DFT results

* NiIr3 (space group Pm-3m): LDA (remark: doubtful: it includes the strain energy of another functional's geometry) enthalpy of mixing ΔH_mix with respect to pure Fm-3m iridium and Fm-3m nickel 104.5 meV per atom